Computed values

Calculations on amorphous Al62Y15Zr13La10 oxide with r2SCAN+rVV10 (remark: a learned potential made the glass) yield a harmonic phonon specific heat at 500 K of 0.680 kJ/(kg K) and a harmonic phonon specific heat at 600 K of 0.710 kJ/(kg K).